First-principles data

## RuSeTe (P2<sub>1</sub>3), (001) facet, 9.2 Å thick
HSE06 hybrid DFT results
ionisation energy: 5.3 eV

## ZnMgSr (P4/nmm), (101) facet, 7.9 Å thick
HSE06 hybrid DFT results
calculated E<sub>gap</sub>: 0.0 eV

## bismuth(III) telluride (Bi<sub>2</sub>Te<sub>3</sub>) (R3m), two-dimensional (2D) nanosheet, 1-layer
r2SCAN+D4 results
remark: doubtful
hole effective mass m<sub>h</sub>* harmonically averaged over directions: 0.505 m_0

## MoWAs₂Br₂ (No. 156), S_Br center (next to 3 Mo), 1 of 8 replaced
PBEsol+DMFT results
largest long-lived d-shell local moment in the paramagnetic state: 0.088 μB
largest instantaneous d-shell magnetic moment: 1.729 μB

## Ta<sub>2</sub>LaKO<sub>6</sub> (Fm-3m), strontium at the potassium position (Sr<sub>K</sub>), site fraction 1/4
DFT-LDA results
density of electronic states g(E) within roughly 0.4 eV on either side of the Fermi level: 0.315 states/eV per atom

## ZnBa<sub>2</sub>Si<sub>3</sub> (Fmmm), copper at the zinc position (Cu<sub>Zn</sub>), site fraction 1/4
r2SCAN meta-GGA results
density of electronic states g(E) within roughly 0.4 eV on either side of the Fermi level: 0.375 states/eV per atom

## AlCuLu (P-62m)
DFT (PBEsol) results
remark: doubtful
density of electronic states g(E) within roughly 0.2 eV on either side of the Fermi level: 0.447 states/eV per atom

## SnGeSeTe (R3m), (11-20) facet, 8.4 Å thick
r2SCAN meta-GGA results
ionisation energy: 4.9 eV

## Rb<sub>2</sub>Cs<sub>2</sub>OBr<sub>2</sub> (I4/mmm), fluorine at the oxygen position (F<sub>O</sub>), site fraction 1/5
r2SCAN meta-GGA results
substitutional energy: -1.8 eV

## AuFe<sub>3</sub>N (Pm-3m)
r2SCAN meta-GGA results
total magnetic moment per atom: 1.6 μB/atom

## Ti5Co6Cu (Immm)
HSE06 hybrid DFT results
remark: doubtful: it includes the strain energy of another functional's geometry
heat of formation: -0.1 eV atom⁻¹

## Mg2Ni3B (R-3m), Pt substituting for Ni, 1 in 12
MS-PBEl results
density of electronic states g(E) within roughly 0.4 eV on either side of the Fermi level: 0.417 states/eV per atom